[HSE] Sb6WO12 (space group R-3): mean atomic volume = 17.0 Å³/atom
[GGA-PBEsol] PdRuVSi3 (space group Pmm2): mean atomic volume = 15.2 Å³/atom
[GGA-PBEsol] Al2RhRu2Ti (space group P4mm): mean atomic volume = 13.5 Å³/atom
[r2SCAN+rVV10] TlGeTe3 (space group P-31m): calculated bandgap energy = 0.00 eV
[PET-OMat-S (machine-learned potential)] CsRbK4Cl6 (space group C2/m): mean atomic volume = 35.2 Å³/atom
[r²SCAN] ordered PbSe0.5S0.5 (space group P4/mmm), biaxially strained by -1.5% in the (001) plane: total energy per atom referenced to zero strain = 6.087 meV per atom, mean in-plane stress (negative in compression) = -2.370 GPa
[BLYP] SnBa4Cl10 (space group I4/m) (remark: doubtful: it includes the strain energy of another functional's geometry): ΔEf = -2.52 eV atom⁻¹
[DFT-LDA] calcium bromide (space group R-3m): effective mass of electrons = 0.91 m_0